Computed values

According to r2SCAN on r2SCAN+rVV10 geometries, a surface Co atom (bonded to 9 Co, and to F of the adsorbate; 0.2 Å above the adsorbate-free surface's top heavy atom; one of 6 alike) beside reacted MoF6 (split into F5Mo (on Co) and F (on Co)) on uncovered (0001) face of cobalt (coverage = 1.19/nm2) (remark: other products may be lower) has a ground-state q_Bader(Co) of 0.24 e, a Co Bader charge (core-hole state, incl. hole charge) of 0.10 e, a spin magnetic moment localised on the cobalt site in the ground state (GS) of 1.94 μ_B and a spin magnetic moment localised on the cobalt site with the core-level vacancy present of 0.59 μ_B.